DD-RSH-CAM run on TeSeO4 (Cc), V_O defect, site 4a at 0.5 0.25 0.82 finished: transition level above valence band (-1/-2) = 4.26 eV, transition level below conduction band (-1/-2) = 0.98 eV
r2SCAN+rVV10 with HSE06 band edges run on InGeTe3 (R-3), F_Te defect finished: transition level above valence band (+1/-1) = 0.68 eV, transition level below conduction band (+1/-1) = 0.47 eV
r2SCAN+rVV10 with HSE06 band edges run on BaSn2O2(OH)2 (P21/m), O vacancy, site 4f at 0.15 0.5 0.72 (remark: further charges may be stable) finished: transition level above valence band (+2/+1) = 0.56 eV, transition level below conduction band (+2/+1) = 2.09 eV, transition level above valence band (+1/0) = 1.14 eV, transition level below conduction band (+1/0) = 1.51 eV
PBE0 run on C-type yttrium oxide, H_i-V_Y complex (remark: the host may rearrange around v_Y–H_i(+2); the host may rearrange around v_Y–H_i(+1)) finished: transition level above valence band (+2/+1) = 1.07 eV
hybrid DFT (HSE06) run on Rb3Tl2I5 (C2/m), V_I defect, site 2c at 0 0 0.5 finished: transition level above valence band (+1/0) = 2.92 eV, transition level below conduction band (+1/0) = 0.88 eV, transition level above valence band (0/-1) = 3.27 eV, transition level below conduction band (0/-1) = 0.54 eV
r2SCAN with HSE06 band edges run on α-magnesium pyrovanadate, Pm_Mg defect, site 4e at 0.31 0.11 0.18 (remark: further charges may be stable; 4f levels left out) finished: transition level above valence band (+1/0) = 3.71 eV, transition level below conduction band (+1/0) = 1.08 eV
r2SCAN+rVV10 with HSE06 band edges run on C9H7AgN2 (P21), O_N defect, site 2a at 0.02 0.51 0.29 finished: transition level above valence band (+1/0) = 1.99 eV, transition level below conduction band (+1/0) = 1.79 eV, transition level above valence band (0/-1) = 3.38 eV, transition level below conduction band (0/-1) = 0.39 eV
hybrid DFT (HSE06) run on Mg2VN3 (Cmc21), Dy_Mg defect (remark: further charges may be stable; 4f levels left out) finished: transition level above valence band (+1/0) = 2.36 eV, transition level below conduction band (+1/0) = 0.70 eV
DD-RSH-CAM run on CaZrV2O8 (I-4m2), V vacancy, site 2b at 0 0 0.5 finished: transition level above valence band (+3/+1) = 2.09 eV, transition level below conduction band (+3/+1) = 3.26 eV, transition level above valence band (+1/-2) = 3.47 eV, transition level below conduction band (+1/-2) = 1.88 eV
hybrid DFT (HSE06) run on hexagonal rubidium antimonide (P63/mmc), Sn_Sb defect finished: transition level above valence band (+1/0) = 0.23 eV, transition level below conduction band (+1/0) = 0.42 eV
r2SCAN with HSE06 band edges run on AlSnSbO6 (P-31c), Mn_Sn defect (remark: further charges may be stable) finished: transition level above valence band (+1/0) = 0.90 eV, transition level below conduction band (+1/0) = 2.67 eV, transition level above valence band (-1/-2) = 3.52 eV, transition level below conduction band (-1/-2) = 0.04 eV
DD-RSH-CAM run on Cu6As4S9 (P1), Fe on As's site, site 1a at 0.87 0.29 0.37 finished: transition level above valence band (-1/-2) = 1.12 eV, transition level below conduction band (-1/-2) = 0.15 eV
r2SCAN with HSE06 band edges run on Tm3B5O12 (Pmna), H_i defect (remark: 4f levels left out) finished: transition level above valence band (+1/-1) = 5.04 eV, transition level below conduction band (+1/-1) = 2.13 eV
DFT (r2SCAN) run on IGZO (P2/m), V_In-Hf_In complex, an ordered alloy (remark: the host may rearrange around Hf_In–v_In(+1); Hf_In–v_In can rearrange into a lower defect) finished: transition level above valence band (+1/-1) = 0.01 eV
hybrid DFT (HSE06) run on 4H-SiC (P63mc), C on Si's site next to a vacancy of Si (remark: C_Si–v_Si(-4) may not be converged; C_Si–v_Si can rearrange into a lower defect; at or just beyond a band edge in HSE06) finished: transition level above valence band (-3/-4) = 3.20 eV, transition level below conduction band (-3/-4) = -0.06 eV
r2SCAN with HSE06 band edges run on barium hexafluorohafnate (Cmme), Ba_i defect (remark: further charges may be stable) finished: transition level above valence band (+2/+1) = 7.71 eV, transition level below conduction band (+2/+1) = 1.82 eV, transition level above valence band (+1/0) = 7.86 eV, transition level below conduction band (+1/0) = 1.66 eV